Calculated properties

At the DFT-PBEsol level, monoclinic Ga5InPAs5 (space group Pm) shows a theoretical largest eigenvalue gap in the neighborhood of the Fermi level of 0.384 eV and a theoretical energy gap between occupied and unoccupied states of 0.384 eV. At the DFT-PBEsol level, a neutral calcium-on-lutetium antisite in hexagonal LuCaNaH6 (space group P-6) (supercell of 54 atoms) shows a theoretical largest eigenvalue gap in the neighborhood of the Fermi level of 3.000 eV and a theoretical energy gap between occupied and unoccupied states of 0.000 eV. According to DFT-r2SCAN, the neutral potassium self-interstitial in tetragonal CaKAs (space group P4/nmm) (supercell of 24 atoms) has a largest host-atom relaxation distance of 0.574 angstrom. According to rev-vdW-DF2, tetragonal RhTi2Si2 (space group P4/mbm) has an electronic DOS in a window of about ±0.4 eV centered on the Fermi energy of 0.586 states/eV per atom. According to DFT-PBEsol, a (0 0 1)-oriented monoclinic Ga2Au3Y surface (space group C2/m) (t_film = 12.7 Å) has a surface energy σ of 1.19 J/m². According to SevenNet-0 (machine-learned potential), magnesium replacing gold in tetragonal Au2Ti (space group I4/mmm) (1-in-18 replacement) has a substitutional energy of 0.20 eV. At the HISS level, the (110) surface of Y2ScZn (space group P4mm) (7.3 Å film) shows an electronic DOS in a window of about ±0.2 eV centered on the Fermi energy of 1.160 states/eV per atom. According to EV93, a (11-20)-oriented rhombohedral Zn4BeS3Te2 surface (space group R3m) (t_film = 3.9 Å) has a VBM depth below vacuum of 5.51 eV. At the r²SCAN+rVV10 level, the (110) surface of MgSc5Ni4 (space group P4/mmm) (8.9 Å film) shows an E_vac − EF of 3.53 eV. At the GAM level, a freestanding sheet of CaFAt shows a CBM depth below vacuum of 2.52 eV. According to DFT-HSE06, a (1 0 1)-oriented tetragonal AgVZr surface (space group P4/nmm) (t_film = 11.8 Å) has an electronic DOS in a window of about ±0.2 eV centered on the Fermi energy of 0.691 states/eV per atom. At the MACE-MPA-0 (machine-learned potential) level, monoclinic Zr2HfO (space group C2) shows an arithmetic mean of the Voigt and Reuss shear moduli of 65.40 GPa, an E_Hill of 172.2 GPa, a maximum zone-centre vibrational frequency of the computational cell of 393.3 cm⁻¹, a mixing energy relative to Zr3O and Hf3O in the P6322 structure of 3.652 meV/atom, a Poisson's ratio (Voigt–Reuss–Hill average) of 0.317 and a polycrystalline P-wave velocity of 5.278 km s⁻¹. At the r²SCAN+D3(BJ) level, trigonal Pt3SnSe8 (space group P-3m1) shows an electronic DOS in a window of about ±0.4 eV centered on the Fermi energy of 0.133 states/eV per atom. At the SevenNet-l3i5 (machine-learned potential) level, monoclinic PdCo4Mn (space group P2/m) shows an arithmetic mean of the Voigt and Reuss shear moduli of 61.00 GPa, an E_Hill of 156.8 GPa, a Poisson's ratio (Voigt–Reuss–Hill average) of 0.286, a polycrystalline P-wave velocity of 4.730 km s⁻¹, a polycrystalline transverse sound velocity of 2.591 km s⁻¹ and a θD from elastic constants of 374.7 K. According to rVV10, antimony replacing arsenic (site 1 of 4) in anorpiment (arsenic(III) sulfide) (space group P-1) (1-in-16 replacement) has a substitutional energy of -0.24 eV. At the DFT-HSE06 level, a (100) film of MnCoSn4 (about 10 Å thick, with Al for the outermost Sn) (remark: doubtful) shows an E_vac − EF of 3.86 eV.